Compound & Case & Functional & Remark & log10 of the relative uptake rate on Ru(0001) versus SiO$_{2}$ at 150 °C & log10 of the relative uptake rate on Ru(0001) versus SiO$_{2}$ at 250 °C & log10 of the relative uptake rate on Ru(0001) versus SiO$_{2}$ at 350 °C \\
\hline
bare Ru(0001) versus amorphous SiO2 with 4.1 OH per nm² & initial uptake of Co(CO)3(NO) with no inhibitor, precursor at 10 Pa & transition-state theory on r2SCAN+rVV10 (no better than guessing on published processes) & this method missed its lab check on sticking probabilities; first steps on ideal surfaces, not a film's selectivity; one patch of a glass that a learned potential made; the slab has a lower form; this approach missed its lab check on selectivity; uptake on Ru(0001) may be too high & 14.7 & 12.6 & 11.0 \\